{"formula": "tetragonal TbPd2Ge2", "sg": "I4/mmm, No. 139", "case": "(100) slab, 8.4 Å film", "xc": "r²SCAN", "density of states within about 0.2 eV of the Fermi level [states/eV per atom]": 0.896, "spin polarisation near the Fermi level [%]": -40.73, "largest spin moment on one atom [μB]": 5.953}
{"formula": "NbO", "case": "film with its surfaces parallel to the (110) planes, about 10 Å thick", "xc": "vdW-DF2", "density of states within about 0.2 eV of the Fermi level [states/eV per atom]": 0.630}
{"formula": "monoclinic TiMo3", "sg": "P21/m, No. 11", "xc": "r2SCAN-L", "density of states within about 0.2 eV of the Fermi level [states/eV per atom]": 0.654}
{"formula": "trigonal Zr4Sn2CN", "sg": "P-3m1, No. 164", "case": "(11-20) slab, 8.3 Å film", "xc": "TASK", "density of states within about 0.2 eV of the Fermi level [states/eV per atom]": 0.376}
{"formula": "monoclinic Ta3Mo", "sg": "P21/m, No. 11", "case": "(010) slab, 9.2 Å film", "xc": "r2SCAN+D3(BJ)+SOC", "density of states within about 0.2 eV of the Fermi level [states/eV per atom]": 0.915}
{"formula": "trigonal BaSrPd2P2", "sg": "P-3m1, No. 164", "case": "(11-20) slab, 8.3 Å film", "xc": "mBEEF", "density of states within about 0.2 eV of the Fermi level [states/eV per atom]": 0.609}
{"formula": "Au5Cu4", "case": "film with its surfaces parallel to the (001) planes, about 7 Å thick, with Zn for the outermost Au", "xc": "HSE", "remark": "doubtful", "density of states within about 0.2 eV of the Fermi level [states/eV per atom]": 0.312}
{"formula": "tetragonal ZrTa2Nb3", "sg": "P4/mmm, No. 123", "case": "(110) slab, 7.0 Å film", "xc": "GGA-PBEsol", "density of states within about 0.2 eV of the Fermi level [states/eV per atom]": 1.428}
{"formula": "tetragonal MgSc4Al5", "sg": "P4/mmm, No. 123", "xc": "HSE", "density of states within about 0.2 eV of the Fermi level [states/eV per atom]": 0.413}
{"formula": "Ca3Pt2In3", "sg": "P-62m", "case": "(10-10) surface, 19.1 Å film", "xc": "v2-sregTM", "remark": "doubtful", "density of states within about 0.2 eV of the Fermi level [states/eV per atom]": 0.565}
{"formula": "trigonal Y2ZrRh3", "sg": "P-3m1, No. 164", "case": "(10-10) slab, 12.2 Å film", "xc": "GGA-PBEsol", "density of states within about 0.2 eV of the Fermi level [states/eV per atom]": 0.605}
{"formula": "rhombohedral In8GaSn6", "sg": "R-3, No. 148", "case": "(10-11) slab, 13.6 Å film", "xc": "GGA-PBEsol", "density of states within about 0.2 eV of the Fermi level [states/eV per atom]": 0.449}